Computed values

HISS+SOC gives Pt2AgGe in C2/m a near-Fermi-level density of states (DOS, window half-width ≈ 0.4 eV) of 0.253 states/eV per atom. hybrid DFT (HSE06) gives the neutral O interstitial in ScRuGa5 in P4/mmm (28-atom supercell) a near-Fermi-level density of states (DOS, window half-width ≈ 0.4 eV) of 0.284 states/eV per atom. rMS-RPBEl gives 1T-NbTe2 a near-Fermi-level density of states (DOS, window half-width ≈ 0.4 eV) of 0.580 states/eV per atom. DFT (PBEsol) predicts that a Nb-for-Ti substitution (site 1 of 5) in TiAl in P3m1 (1 out of 20) has a near-Fermi-level density of states (DOS, window half-width ≈ 0.4 eV) of 0.874 states/eV per atom. DFT (PBEsol) predicts that a neutral native Au interstitial in CaNi4Au8 in C2/m (26-atom supercell) (remark: doubtful: a label or description may not fit the structure that was computed) has a near-Fermi-level density of states (DOS, window half-width ≈ 0.4 eV) of 0.687 states/eV per atom. DFT (PBEsol) gives a Sb-for-Te substitution (site 1 of 2) in ScInTe2 in R3m (1 out of 14) a near-Fermi-level density of states (DOS, window half-width ≈ 0.4 eV) of 0.172 states/eV per atom. BEEF-vdW gives a Sc-for-Ti substitution (site 2 of 2) in Ti2WMoC3 in P1 (1 out of 8) a near-Fermi-level density of states (DOS, window half-width ≈ 0.4 eV) of 0.388 states/eV per atom. GAM predicts that Sc4PdGa3 in Pmm2 has a near-Fermi-level density of states (DOS, window half-width ≈ 0.4 eV) of 0.862 states/eV per atom. hybrid DFT (HSE06) predicts that a Nb-for-Ti substitution (site 2 of 3) in Ti3TaAl2C2 in P3m1 (1 out of 12) has a near-Fermi-level density of states (DOS, window half-width ≈ 0.4 eV) of 0.246 states/eV per atom. DFT (r2SCAN) predicts that a neutral Rh-on-W antisite defect in WRh5 in P-62m (36-atom supercell) has a near-Fermi-level density of states (DOS, window half-width ≈ 0.4 eV) of 1.074 states/eV per atom. DFT (r2SCAN) gives a neutral Au vacancy (next to 1 Au and 2 Ge) in Ba2Au3Ge in Pmm2 (24-atom supercell) a near-Fermi-level density of states (DOS, window half-width ≈ 0.4 eV) of 0.535 states/eV per atom. r²SCAN+SOC gives an Au-for-Ru substitution (site 1 of 2) in Hf5Ru3 in P4/mmm (1 out of 12) a near-Fermi-level density of states (DOS, window half-width ≈ 0.4 eV) of 0.673 states/eV per atom. OFR2 predicts that a neutral Pd vacancy (11-fold site) in Pd7AlGe2 in I4/mmm (30-atom supercell) has a near-Fermi-level density of states (DOS, window half-width ≈ 0.4 eV) of 0.324 states/eV per atom. DFT (r2SCAN) predicts that an Ag-for-Cu substitution in Ca2Pt3CuGa4 in P-4m2 (1 out of 4) has a near-Fermi-level density of states (DOS, window half-width ≈ 0.4 eV) of 0.449 states/eV per atom. SG4 gives a neutral native Au interstitial in Mg3Au12In in P4/mmm (32-atom supercell) a near-Fermi-level density of states (DOS, window half-width ≈ 0.4 eV) of 0.296 states/eV per atom. r²SCAN+SOC predicts that a Sn-for-Ti substitution in TiPd2 in I4/mmm (1 out of 9) has a near-Fermi-level density of states (DOS, window half-width ≈ 0.4 eV) of 0.584 states/eV per atom.